First-principles data

Task: estimate the DD-r²SCAN result for the hydrogen-arsenic pair (H_i–As_C) in diamond (carbon) (net spin 1 μB at charge +1 and 0 μB at charge 0, in a metastable form at charge 0) (remark: the pair isn't bound at some charges; such values missed their lab check).
Answer: vertical emission energy if radiative (electron capture at charge +1) 2.38 eV, vertical photoionization energy (electron release from charge 0) 2.89 eV, vertical emission energy if radiative (hole capture at charge 0) 2.70 eV and vertical photoionization energy (hole release from charge +1) 3.21 eV

Q: What does hybrid DFT (HSE06) give for the vacancy-vacancy pair (V_O–V_O) in HfZrO4 (hafnium zirconate) [Pc] (on the O site with 2 Hf + 1 Zr neighbours at a mean 2.11 Å and the O site with 2 Hf + 2 Zr neighbours at a mean 2.19 Å, net spin 0 μB at charge +2 and 1 μB at charge +1) (remark: the host also self-traps holes; such energies were too low in their lab check)?
A: The vertical emission energy if radiative (hole capture at charge +1) is 2.66 eV and the vertical photoionization energy (hole release from charge +2) is 5.04 eV.

Task: estimate the DFT (r2SCAN) result for the zinc-tin pair (Zn_Ga–Sn_Ga) in InGaZnO4 (indium gallium zinc oxide) [P2/m] (with its cations ordered, net spin 1 μB at charge +1 and 0 μB at charge 0) (remark: one charge would lose its carrier to a band; depends on the cell's size; such energies were too low in their lab check).
Answer: vertical emission energy if radiative (electron capture at charge +1) 1.56 eV and vertical photoionization energy (hole release from charge +1) 0.23 eV

Task: estimate the DD-r²SCAN result for the vacancy-sulfur pair (V_O–S_O) in monoclinic hafnium(IV) oxide [P21/c] (on the O site with 3 Hf neighbours at a mean 2.08 Å and the O site with 3 Hf neighbours at a mean 2.08 Å, net spin 1 μB at charge +1 and 0 μB at charge 0, in a metastable form at charge 0) (remark: the host also self-traps holes; such values missed their lab check).
Answer: vertical emission energy if radiative (hole capture at charge 0) 4.04 eV and vertical photoionization energy (hole release from charge +1) 5.87 eV

Q: What does DD-r²SCAN give for the vacancy-gallium pair (V_Al–Ga_Al) in AlN (aluminium nitride) (net spin 2 μB at charge +1 and 3 μB at charge 0) (remark: may be a broken-symmetry spin state; such values missed their lab check)?
A: The vertical emission energy if radiative (electron capture at charge +1) is 4.49 eV, the vertical photoionization energy (electron release from charge 0) is 5.62 eV, the vertical emission energy if radiative (hole capture at charge 0) is 1.03 eV and the vertical photoionization energy (hole release from charge +1) is 2.16 eV.

Q: What does hybrid DFT (HSE06) give for copper incorporated on the zinc sublattice in cubic zinc monosulfide (net spin 1 μB at charge 0 and 0 μB at charge -1) (remark: such energies were too low in their lab check)?
A: The vertical emission energy if radiative (electron capture at charge 0) is 2.06 eV, the vertical photoionization energy (electron release from charge -1) is 2.59 eV, the vertical emission energy if radiative (hole capture at charge -1) is 0.79 eV and the vertical photoionization energy (hole release from charge 0) is 1.32 eV.

Task: estimate the HISS result for manganese incorporated on the zirconium sublattice in monoclinic zirconium(IV) oxide (net spin 1 μB at charge +2 and 2 μB at charge +1) (remark: the spin is unsure; may be a broken-symmetry spin state; such values missed their lab check).
Answer: vertical emission energy if radiative (electron capture at charge +2) 3.89 eV

Task: estimate the hybrid DFT (HSE06) result for osmium incorporated on the gallium sublattice in GaP (gallium monophosphide) (net spin 2 μB at charge -1 and 3 μB at charge -2) (remark: the spin is unsure; such energies were too low in their lab check).
Answer: vertical emission energy if radiative (electron capture at charge -1) 0.14 eV, vertical photoionization energy (electron release from charge -2) 0.45 eV, vertical emission energy if radiative (hole capture at charge -2) 1.81 eV and vertical photoionization energy (hole release from charge -1) 2.12 eV